When a neutral Cr-site vacancy (VCr) in rhombohedral Cr₃Cu₂AsS₈ (R3̄m) (supercell of 28 atoms) is calculated with PBEsol, the average DOS within approximately ±0.4 eV of the Fermi level is 0.507 states/eV per atom, the electron spin polarization in an energy window around E_F is 39.61 %, the net μ_spin per cell is 9.658 μB and the maximum local spin moment is 2.388 μB.